| crystal | space group | case | theory | remark | result | experiment |
|---|---|---|---|---|---|---|
| NaBiZrTiO6 | Cm | - | PBE | - | speed of sound (shear waves, polycrystal) 2.260 km/s; Debye temperature derived from elastic moduli 294.0 K | - |
| ordered AlSe0.75S0.25 | P3m1, #156 | germanium substitutional on aluminum (GeAl) (site 3 of 4), substitution level 1/16 | PBE+D3 | - | calculated largest eigenvalue gap in the neighborhood of the Fermi level 0.734 eV; calculated HOMO-LUMO energy gap ΔE_HL 0.000 eV | - |
| Pt1 S4 Sn1 | P-3m1, #164 | bismuth substitutional on tin (BiSn), 1-in-4 doping, with +2% equibiaxial strain parallel to (0001) | optB88-vdW | - | ΔE_sub 1.1 eV | - |
| Al4P2S3 | P-6m2 | - | PET-MAD-S 1.6 (machine-learned potential) | - | lowest Γ-point phonon frequency excluding acoustic modes (imaginary reported as negative) 65.52 cm^-1 | - |
| ordered Hf0.25Ti0.5Zr0.25O2 | P422, #89 | - | LAK | doubtful: it includes the strain energy of another functional's geometry | mixing enthalpy with respect to P-42m Hf3ZrO8 and P-42m Ti3ZrO8 -39.89 meV atom⁻¹ | - |
| Si2 Sn1 | I-4m2, #119 | - | LDA | - | calculated minimum direct band gap 0.297 eV | - |
| Mg2SnSiO6 | R3 | Al substituting for Si, 1 in 7 | r2SCAN | - | calculated largest eigenvalue gap in the neighborhood of the Fermi level 4.374 eV; calculated HOMO-LUMO energy gap ΔE_HL 0.000 eV | - |
| MoSSe | P3m1 | sheet, 5 layers | LDA | doubtful | electron affinity 4.0 eV | - |
| Br1 I1 Mg1 | - | sulfur substitutional on iodine (SI) in a sheet, substitution level 1/12 | SevenNet-0 (machine-learned potential) | - | ΔE_sub 1.0 eV | - |
| La1 Ni2 P2 | I4/mmm, #139 | (100) face, 7.9 Å thick layer | r2SCAN | - | mean NN distance 2.343 angstrom; z_max − z_min of the slab's atomic positions 6.149 angstrom; separation of the closest pair of atoms 2.159 angstrom | - |
| bcc Fe | Im-3m | (110) surface, 9.9 Å film | PBE | doubtful: it includes the strain energy of another functional's geometry | surface energy γ 2.5 J m-2 | Fe (Im-3m): mean surface energy = 1.95 J/m² (in ultra high vacuum or helium) |
| monoclinic ZrO2 | - | (001) face, 10.6 Å thick layer | HSE06@PBE | - | ionization energy 8.4 eV | - |